crystal  symmetry  case  method  remark  result
tetragonal Hf2Sn  I4/mmm  (001) facet, 9.6 Å film  r2SCAN  -  mean distance to the nearest neighbour 2.987 Å; distance between the film's outermost nuclei 7.713 Å; shortest distance between two atoms 2.975 Å
Ca3Pt2In3  P-62m  (10-10) surface, 19.1 Å film  PBEsol  doubtful  density of states within about 0.2 eV of the Fermi level 0.572 states/eV per atom
PdSn  Pnma  (110) surface, 9.9 Å film  PBEsol  doubtful  density of states within about 0.2 eV of the Fermi level 0.366 states/eV per atom
orthorhombic Sb2Te3  Fdd2  (110) facet, 9.5 Å film  LDA  -  ionization potential 4.7 eV
rhombohedral C5HfNbTi3  R3m  Zr-on-Ti substitution (site 3 of 3), 1 in 12  PBEsol  -  density of states within about 0.4 eV of the Fermi level 0.230 states/eV per atom
hexagonal Rh3Ru  P6_3/mmc  (0001) facet, 4.3 Å film  r2SCAN  -  calculated band gap 0.0 eV
monoclinic CdGa2GeO6  C2/c  (001) facet, 10.5 Å film  HSE06  -  calculated smallest direct gap 3.431 eV
tetragonal Ga3La2PdZn4  P-4m2  neutral vacancy on the La sublattice, 30-atom cell  r2SCAN  -  density of states within about 0.4 eV of the Fermi level 0.399 states/eV per atom
tetragonal Br6Cs2FeNa  I4/mmm  Ba-on-Cs substitution, 1 in 6  HSE06  not the ground state  net spin moment of the cell 14 μB; largest spin moment on one atom 4.036 μB
orthorhombic CdCl2SSn  Cmcm  O-on-Cl substitution, 1 in 12  MACE-MPA-0 (machine-learned potential)  doubtful: it includes the strain energy of another functional's geometry  substitution energy 0.3 eV
orthorhombic AsCu4La2P3  Amm2  -  r2SCAN  -  mean distance from As to its 4 nearest neighbours 2.469 Å
tetragonal Cl4Cu2Zn  I-42m  (101) facet, 14.2 Å film  r2SCAN  -  surface energy 0.1 J/m²